First-principles data

formula; system; functional; remark; total electron impact ionisation cross-section at 70 eV [Å²]; total electron impact ionisation cross-section at 100 eV [Å²]; total electron impact ionisation cross-section at 200 eV [Å²]; total electron impact ionisation cross-section at 500 eV [Å²]; total electron impact ionisation cross-section at 1000 eV [Å²]
gaseous RuS3; name: ruthenium trisulfide; binary-encounter-Bethe (BEB) theory on Hartree-Fock orbitals with an ωB97M-V threshold; "not checked against measurements; Hartree-Fock's electronic state may differ from DFT's"; 14.7; 13.9; 10.8; 6.20; 3.73
gaseous InMe3(thf); name: trimethyl(tetrahydrofuran)indium; binary-encounter-Bethe (BEB) theory on Hartree-Fock orbitals with an ωB97M-V threshold; not checked against measurements; 24.6; 24.1; 19.4; 11.6; 7.09